Calculated properties

We ran PBEsol on the F(C) defect in Ti2AlC MAX phase (site fraction 1/8) and found that its substitution energy is -1.15 eV.
We ran BEEF-vdW on In substituting for Sn in Fe2CoSn in F-43m (1 in 8) (remark: doubtful: it includes the strain energy of another functional's geometry) and found that its substitution energy is 0.51 eV.
We ran r²SCAN on Rh substituting for Mg in wolframite-type MgWO4 in P2/c (1 in 4) and found that its substitution energy is 6.04 eV.
When Pt substituting for Ir (site 1 of 2) in Sc2Ir3Rh3B4 in P2/m (1 in 6) is calculated with r²SCAN, the substitution energy is 0.14 eV.
We ran HSE06 on the As(Se) defect (site 1 of 2) in ordered HgS0.25Se0.75 in Pmn21 (site fraction 1/12) (remark: doubtful: it includes the strain energy of another functional's geometry) and found that its substitution energy is 1.62 eV.
When the La(Nb) defect in M-YNbO4 (site fraction 1/4) is calculated with PBEsol, the substitution energy is 3.80 eV.
When Lu substituting for Y (8-fold site) in Y5Ge3O in P63/mcm (1 in 20) is calculated with PBEsol, the substitution energy is 0.03 eV.
We ran r²SCAN on the O(F) defect in Sr5Pb3F in Fmmm (site fraction 1/4) and found that its substitution energy is 1.15 eV.
We ran r2SCAN+D3(BJ)-ATM on the Hg(Al) defect in Nb4AlC2P in P-6m2 (site fraction 1/4) and found that its substitution energy is 0.72 eV.
When the Al(Zr) defect (site 1 of 2) in Zr2WTi2C5 in R3m (site fraction 1/8) is calculated with r2SCAN+SOC (remark: doubtful: it includes the strain energy of another functional's geometry), the substitution energy is 3.13 eV.
We ran rMS-RPBEl on the Hf(Sr) defect (11-fold site) in Sr6PtBi2 in P-62m (site fraction 1/18) (remark: doubtful: it includes the strain energy of another functional's geometry) and found that its substitution energy is 2.26 eV.
We ran SOGGA11 on the F(O) defect (6-fold site) in BaTi2Nb2O6 in Cmmm (site fraction 1/18) (remark: doubtful: it includes the strain energy of another functional's geometry) and found that its substitution energy is -0.44 eV.
We ran PBEsol on the Te(S) defect (site 2 of 4) in Hg3Zn4S7 in I-4m2 (site fraction 1/14) and found that its substitution energy is 0.79 eV.
We ran r2SCAN+rVV10 on the Zn(Au) defect (next to 9 Au and 3 Cu) in Au5Cu in P-62m (site fraction 1/30) (remark: doubtful) and found that its substitution energy is -0.58 eV.
We ran PBEsol on the La(Sr) defect in SrSc2O4 in Cmcm (site fraction 1/6) and found that its substitution energy is -0.37 eV.
We ran HSE06+D3(BJ) on Cr substituting for Sb (3-fold site) in Sb2AsS2 in C2/m (1 in 12) and found that its substitution energy is -0.13 eV.
We ran PBEsol on the Si(Al) defect in CuAlSTe in I212121 (site fraction 1/8) and found that its substitution energy is 2.07 eV.
We ran optB88-vdW on the Zn(Ta) defect (site 2 of 2) in 4Hb-TaS2 (site fraction 1/12) (remark: doubtful: it includes the strain energy of another functional's geometry) and found that its substitution energy is 3.42 eV.
We ran PBEsol on the Mn(V) defect (site 2 of 3) in ScV3Ru4 in P4/mmm (site fraction 1/12) and found that its substitution energy is 0.00 eV.
We ran r2SCAN+SOC on the Cd(Al) defect in ordered ZrIn0.5Al0.5 in P4/mmm (site fraction 1/8) and found that its substitution energy is 0.86 eV.
We ran r2SCAN+rVV10 on Co substituting for Ga in AgZn2GaSe4 in Pm (1 in 4) (remark: doubtful: it includes the strain energy of another functional's geometry) and found that its substitution energy is 1.12 eV.
We ran PBEsol on the Ir(Fe) defect in CuAl2-type FeSn2 (site fraction 1/8) (remark: not the ground state) and found that its substitution energy is -0.53 eV.
We ran PBEsol on the Nb(Cu) defect (site 1 of 2) in kesterite-type Cu2ZnSnSe4 (site fraction 1/10) and found that its substitution energy is 1.29 eV.
When the Y(Sr) defect in SrMg2Bi2 in P-1 (site fraction 1/5) is calculated with r²SCAN, the substitution energy is 1.76 eV.